a mean-field microkinetic model on r2SCAN+rVV10//rev-vdW-DF2 (worse than guessing on published processes) run on thermal ALD of NiAl on Al/Ni-terminated NiAl(110) from Ni(CH2CHCH2)Cp, then Al(CH3CH(CH2)CH3)3, doses: 10 Pa for 2 s then 100 Pa for 10 s, with 5 s purges (remark: this model missed its lab check; the model has no sink for the precursor's carbon, so any that stays limits growth; no growth of NiAl, with solid C favoured; that may be false, as this functional puts deposition too far uphill) finished: net Al loading per cycle at T = 400 °C = 0.00 atoms/nm², net Ni loading per cycle at T = 400 °C = 0.00 atoms/nm²
a mean-field microkinetic model on r2SCAN+rVV10//rev-vdW-DF2 (worse than guessing on published processes) run on thermal ALD of TiAl on Al-terminated γ-TiAl(110) from Ti(N(CH3)2)2Cl2, then AlH(CH3)2, doses: 10 Pa for 2 s then 100 Pa for 10 s, with 5 s purges (remark: this model missed its lab check; growth from the precursor alone may be false; the model has no sink for the precursor's carbon, so any that stays limits growth; some by-products' volatility is assumed; saturation is unsure, as dense layers rebuild the surface; the slab's lower magnetic state isn't used; no growth of TiAl, with solid AlN favoured; that may be false, as this functional puts deposition too far uphill; not yet steady) finished: net Al loading per cycle at T = 200 °C = 0.24 atoms/nm², net Ti loading per cycle at T = 200 °C = 0.081 atoms/nm²